First-principles data

Formula; Space group; Theory; Remark; Long-time d-shell moment in the paramagnet (maximum over sites) [Bohr magnetons]; max. instantaneous d moment [Bohr magnetons]
tetragonal Tl2CuNiF6; No. 123; PBEsol+DMFT; not the ground state; 1.924; 1.943